Calculated properties

3C-SiC, Co substitutional on Si (Co_Si), 3C polytype, charge -1, spin 2, about D2d symmetry, nucleus: C with 4 Si at 1.88 to 1.90 Å, 4.76 Å from the atom with the most spin, mean of 4 alike by DD-PBE0 on HSE06 geometries -> carbon-13 contact hyperfine coupling 3.12 MHz, ¹³C anisotropic hyperfine parameter b (A∥ = a + 2b) 0.64 MHz, local spin population from Voronoi analysis 0.020 electrons
diamond (C), Na substitutional (Na_C), charge -2, spin 1/2, about C3v symmetry, nucleus: C with 4 C at 1.54 to 1.56 Å, 3.83 Å from the atom with the most spin, mean of 3 alike by PBEsol on HSE06 geometries (remark: not a gapped ground state in this method) -> carbon-13 contact hyperfine coupling 5.15 MHz, ¹³C anisotropic hyperfine parameter b (A∥ = a + 2b) 0.30 MHz, local spin population from Voronoi analysis 0.004 electrons
β-Ga2O3 (space group C2/m, No. 12), Cl–C defect pair (Cl_O–C_O), charge 0, spin 1/2, on the O site with 3 Ga at a mean 1.91 Å and the O site with 4 Ga at a mean 2.01 Å, about Cs symmetry, nucleus: C with 4 Ga at 1.91 to 2.19 Å, part of the defect and with the most spin by PBEsol on HSE06 geometries (remark: this charge is never the stable one) -> carbon-13 contact hyperfine coupling 47.7 MHz, ¹³C anisotropic hyperfine parameter b (A∥ = a + 2b) 53.0 MHz, local spin population from Voronoi analysis 0.603 electrons
polar orthorhombic HfO2 (space group Pca21, No. 29), vacancy–C defect pair (V_O–C_O), charge +3, spin 1/2, on the O site with 3 Hf at a mean 2.10 Å and the O site with 4 Hf at a mean 2.18 Å, about C1 symmetry, nucleus: C with 1 O at 1.40 Å and 3 Hf at 2.20 to 2.50 Å, part of the defect and with the most spin by PBEsol on HSE06 geometries (remark: the electron may be partly the host's own) -> carbon-13 contact hyperfine coupling 45.8 MHz, ¹³C anisotropic hyperfine parameter b (A∥ = a + 2b) 55.6 MHz, local spin population from Voronoi analysis 0.601 electrons
wurtzite AlN (space group P63mc), C on N's site next to C on N's site, charge -1, spin 1/2, about Cs symmetry, nucleus: C with 4 Al at 1.91 to 1.97 Å, part of the defect and with the most spin by PBEsol on HSE06 geometries -> carbon-13 contact hyperfine coupling 31.4 MHz, ¹³C anisotropic hyperfine parameter b (A∥ = a + 2b) 32.6 MHz, local spin population from Voronoi analysis 0.351 electrons
corundum (Al2O3), Si–C defect pair (Si_Al–C_Al), charge +1, spin 1/2, about C3 symmetry, nucleus: C with 3 O at 1.39 Å, part of the defect and with the most spin by hybrid DFT (HSE06) -> carbon-13 contact hyperfine coupling 384 MHz, ¹³C anisotropic hyperfine parameter b (A∥ = a + 2b) 80.2 MHz, local spin population from Voronoi analysis 0.677 electrons, net s-electron spin within the atom's projector augmented-wave sphere 0.063 electrons, p contribution to the site's PAW-sphere spin magnetisation 0.399 electrons